Calculated properties

HF/graphene (freestanding), coverage 0.77 per nm², intact by r2SCAN+rVV10 → minimum nonbonded H(ads)···C(surf) distance 2.17 Å, largest change in F–H bond distance upon adsorption 0.006 Å
2,2,6,6-tetramethyl-3,5-heptanedione (enol) adsorbed on amorphous SiO2 with 4.1 Si-CH3 per nm², coverage 0.34 per nm², intact by r2SCAN+rVV10 (remark: one small patch, and a learned potential made the glass; at best metastable, as a reacted form is lower in r2SCAN+rVV10) → minimum nonbonded H(ads)···C(surf) distance 2.66 Å